Calculated properties

* isolated system of one neutral boron atom and one neutral germanium atom, in the lowest electronic state located: scalar-relativistic r²SCAN highest occupied molecular orbital energy at a separation of 1.4 Å -5.94 eV, highest occupied molecular orbital energy at a separation of 1.5 Å -5.67 eV, highest occupied molecular orbital energy at a separation of 1.6 Å -5.52 eV
* cubic nickel monoaluminide (Pm$\bar{3}$m, #221), vacancy-mediated migration of zinc, substitutional on the Ni site, paired with a Ni vacancy, chemical potentials limited by the elemental phases or spontaneous vacancy formation, competing compounds neglected: PBEsol on r²SCAN geometries (remark: the same calculation in r2SCAN missed its lab check; an upper bound; diffusion in real samples may be far faster) Ni-rich activation energy for diffusion via equilibrium vacancies 3.77 eV, Al-rich activation energy for diffusion via equilibrium vacancies 2.65 eV
* gas-phase reaction of Cu(dmap)2 with atomic hydrogen to give Cu(CH$_{3}$N(CH$_{3}$)CHCH(CH$_{3}$)O)(dmap) and H$_{2}$, dmap: 1-dimethylamino-2-propoxide: transition-state theory with Eckart tunneling on PBE0-D3(BJ)//ωB97X-D3(BJ) (remark: not checked against measurements) base-10 logarithm of the limiting high-pressure rate constant k$_{∞}$ in cm³ molecule⁻¹ s⁻¹ at 100 °C -11.9, base-10 logarithm of the limiting high-pressure rate constant k$_{∞}$ in cm³ molecule⁻¹ s⁻¹ at 200 °C -11.7, base-10 logarithm of the limiting high-pressure rate constant k$_{∞}$ in cm³ molecule⁻¹ s⁻¹ at 300 °C -11.5, base-10 logarithm of the limiting high-pressure rate constant k$_{∞}$ in cm³ molecule⁻¹ s⁻¹ at 400 °C -11.3
* monoclinic HfO2 (P21/c), Mn on Hf's site, charge 0, spin 3/2, about C1 symmetry, nucleus: Hf with 7 O at 2.04 to 2.22 Å, 3.1 Å from the atom with the most spin: DFT-HSE06 spin density integrated over the atom's Voronoi cell 0.003 electrons, l = 0 projected spin population in the atom's PAW sphere 0.001 electrons, d contribution to the site's PAW-sphere spin magnetisation 0.002 electrons
* hexagonal boron nitride, gold at the boron position: DD-RSH-CAM most positive stable charge state 1 e, q$_{min}$ (lowest stable charge state) -2 e
* O interstitial in amorphous In-Ga-Zn-O (In:Ga:Zn = 2:3:1), site that at defect charge 0 hosts a peroxo group, with two O–In bonds of 2.16 and 2.26 Å from one O and two of 2.16 and 2.24 Å from the other: DFT-r2SCAN (remark: a learned potential made the glass; not checked against measurements, and a related check on crystals missed; one site in one model) E(0/2−) - E$_{VBM}$ 0.41 eV
* the 180° domain wall on (11-20) in wurtzite Al0.833Gd0.167N, the armchair inversion boundary, one random arrangement of 240 sites: r²SCAN+rVV10 l$_{av}$(Al), domain interior 1.915 Å, l$_{av}$(Gd), domain interior 2.244 Å, d$_{mean}$(Al) at the domain wall 1.912 Å, d$_{mean}$(Gd) at the domain wall 2.249 Å
* HCOO* dissociation to CO$_{2}$* + H* at the (211) surface of iridium: harmonic transition-state theory on r²SCAN+rVV10//rev-vdW-DF2 (remark: the same calculation in rev-vdW-DF2 missed its lab check on barriers; a much lower path may exist) log10 k$_{fwd}$ (s⁻¹) at 200 °C 1.5, log10 k$_{fwd}$ (s⁻¹) at 300 °C 3.6, log10 k$_{fwd}$ (s⁻¹) at 400 °C 5.0, log10(k$_{rev}$/s⁻¹) at 300 °C, per site at unit coverages 3.1
* aqueous-phase reaction of HF$_{2}$⁻ with Si(SiH$_{3}$)(OH)F-SiH$_{3}$ (Si cluster model) that breaks the Si-Si bond, 3 additional explicit water molecules, 1 M etchant, associative mechanism: ωB97M-V/SMD//B3LYP-D4 (remark: this method missed its lab check) relative electronic energy of the pre-reactive complex (separated reactants set to zero) -36.4 kJ mol⁻¹, ΔE$_{elec}$ of TS1 (Si–F formation, H transfer) vs. separated reactants -42.2 kJ mol⁻¹, ΔE$_{elec}$ of the first intermediate (adduct) vs. separated reactants -59.3 kJ mol⁻¹, electronic energy of the second transition state (Si–Si bond breaking) with respect to the isolated reactants -10.8 kJ mol⁻¹, electronic energy ΔE of intermediate 2 (after bond scission, with a new group bound to the centre) referenced to the free reactants -12.5 kJ mol⁻¹, electronic energy of the third transition state (2 hydrogen transfers) with respect to the isolated reactants -2.1 kJ mol⁻¹
* CH$_{2}$CCHCH* -> CH$_{2}$CCHC* + H* on PtSi(011) with Si termination, in the b < a < c setting: RPBE//rev-vdW-DF2 forward barrier E$_{a}$,fwd, referenced to the adsorbed reactant 2.48 eV
* B-decorated Σ3 (111)[1$\bar{1}$0] STGB of BCC W, interstitial, 2.87 solute atoms/nm²: r²SCAN + Landauer transport (remark: this method missed its lab check on pure metals' clean boundaries; may not be converged) ΔRA relative to the clean boundary -0.080 fΩ m², AR 1.39 fΩ m², mean electron reflectivity 53.9 %, G/A (Landauer) 0.3886 ×10¹⁵ S/m²
* HCl on Ni-terminated δ-Ni$_{2}$Si(100), axes b < a < c: r²SCAN+rVV10//rev-vdW-DF2 (remark: the same calculation in rev-vdW-DF2 missed its lab check; some starts fell apart, so it may be short-lived) adsorption energy ΔE$_{ads}$ (exothermic negative) -0.60 eV